First-principles data

We ran GGA-PBEsol on the (110) face of B1 zirconium nitride (d_slab = 11.4 Å) (remark: doubtful: it includes the strain energy of another functional's geometry) and found that its surface energy is 2.99 J m⁻². We ran MACE-MPA-0 (machine-learned potential) on the (11-20) face of rhombohedral Ga2NAs [R3m] (d_slab = 3.6 Å) and found that its surface energy is 0.27 J m⁻². We ran GGA-PBEsol on the (001) face of monoclinic Cu3Al2 [C2/m] (d_slab = 4.3 Å) (remark: doubtful: it includes the strain energy of another functional's geometry) and found that its surface energy is 1.97 J m⁻². When the (11-20) face of rhombohedral ZnAl [R-3m] (d_slab = 5.7 Å) is calculated with GGA-PBE, the surface energy is 0.81 J m⁻². When the (111) face of L12 Ag3Mg [Pm-3m] (d_slab = 9.6 Å) is calculated with EAM (force field), the surface energy is 0.74 J m⁻². When the (100) surface of NiAl [C2/m] (16.0 Å film) is calculated with vdW-DF-C09 (remark: doubtful: it includes the strain energy of another functional's geometry), the surface energy is 2.45 J m⁻². We ran GGA-PBEsol on the (11-20) face of rhombohedral ordered Ga0.5Al0.5Sb [R3m] (d_slab = 6.5 Å) and found that its surface energy is 0.62 J m⁻². We ran PBE+D3(BJ) on the (0001) face of phenacite-type germanium nitride (d_slab = 7.8 Å) and found that its surface energy is 2.20 J m⁻². When the (100) face of orthorhombic ordered Ge0.5Si0.5O2 [Pmn2_1] (d_slab = 5.5 Å) is calculated with SevenNet-l3i5 (machine-learned potential), the surface energy is 0.72 J m⁻². When the (0001) surface of Sr3CrN3 [P63/m] (10.4 Å film) is calculated with r²SCAN, the surface energy is 0.73 J m⁻². We ran PET-MAD-S 1.6 (machine-learned potential) on the (001) face of cubic potassium (K) [Im-3m] (d_slab = 10.4 Å) and found that its surface energy is 0.13 J m⁻². In experiments on K (Im-3m), the mean surface energy is 0.12 J/m². We ran GGA-PBEsol on the (100) face of tetragonal La2Ni2In [P4/mbm] (d_slab = 11.3 Å) and found that its surface energy is 1.22 J m⁻². We ran GGA-PBE on the (100) face of orthorhombic AlGa2PAs2 [Imm2] (d_slab = 6.0 Å) and found that its surface energy is 0.71 J m⁻². When the (110) face of tetragonal ZrTaC2 [P4/mmm] (d_slab = 4.6 Å) is calculated with PW91 (remark: doubtful: it includes the strain energy of another functional's geometry), the surface energy is 1.63 J m⁻². We ran spline MEAM (force field) on the (111) face of molybdenum (Mo) (d_slab = 7.2 Å) and found that its surface energy is 3.22 J m⁻². In experiments on Mo (bcc, Im-3m), the mean surface energy is 2.2 J/m². We ran r2SCAN+rVV10 on the (10-10) face of wurtzite cadmium telluride [P6_3mc] (d_slab = 4.0 Å) (remark: doubtful: it includes the strain energy of another functional's geometry) and found that its surface energy is 0.30 J m⁻². When the (001) face of orthorhombic Hf2ZrC3 [Immm] (d_slab = 9.9 Å) is calculated with PET-MAD-S 1.6 (machine-learned potential), the surface energy is 3.77 J m⁻². We ran PET-OMAD-S (machine-learned potential) on the (110) surface of SnSiO4 [I41/amd] (11.6 Å film) and found that its surface energy is 1.19 J m⁻². When the (0001) face of ε-indium sulfide (d_slab = 5.9 Å) is calculated with SevenNet-l3i5 (machine-learned potential), the surface energy is 0.21 J m⁻². When the (110) face of aluminum antimonide (AlSb) (d_slab = 13.1 Å) is calculated with GGA-PBEsol, the surface energy is 0.63 J m⁻². We ran PET-OMAD-S (machine-learned potential) on the (100) face of tetragonal SrCu2Sb2 [P4/nmm] (d_slab = 9.0 Å) and found that its surface energy is 0.63 J m⁻². When the (010) face of orthorhombic WPtNi [Imm2] (d_slab = 9.4 Å) is calculated with PET-OMat-S (machine-learned potential), the surface energy is 2.86 J m⁻². We ran PET-OMAD-S (machine-learned potential) on the (100) face of tetragonal BaPtSi3 [I4mm] (d_slab = 4.4 Å) and found that its surface energy is 0.84 J m⁻². We ran RPBE on the (111) face of Cu3Au-type TiZn3 (d_slab = 4.5 Å) (remark: doubtful: it includes the strain energy of another functional's geometry) and found that its surface energy is 1.41 J m⁻². We ran GGA-PBEsol on the (100) face of orthorhombic manganese phosphide (MnP) [Pnma] (d_slab = 5.1 Å) and found that its surface energy is 2.86 J m⁻². When the (10-11) surface of Li2ZrN2 [P-3m1] (10.0 Å film) is calculated with GGA-PBEsol, the surface energy is 2.32 J m⁻². When the (10-10) face of trigonal Al6As5P [P31m] (d_slab = 18.1 Å) is calculated with SCAN (remark: doubtful: it includes the strain energy of another functional's geometry), the surface energy is 0.81 J m⁻². We ran GGA-PBEsol on the (010) face of monoclinic Ag2CuSn [P2_1/m] (d_slab = 6.9 Å) and found that its surface energy is 0.86 J m⁻². When the (11-20) face of rhombohedral Cd2Zn3S4Se [R3m] (d_slab = 6.0 Å) is calculated with LDA (remark: doubtful: it includes the strain energy of another functional's geometry), the surface energy is 0.59 J m⁻². When the (11-20) surface of VBGe2 [P3m1] (7.2 Å film) is calculated with r²SCAN, the surface energy is 0.41 J m⁻². We ran SevenNet-l3i5 (machine-learned potential) on the (11-20) surface of Fe3Co2Ni [P-3m1] (6.0 Å film) and found that its surface energy is 2.86 J m⁻². When the (110) face of zinc-blende indium nitride (d_slab = 7.1 Å) is calculated with GGA-PBE, the surface energy is 1.25 J m⁻².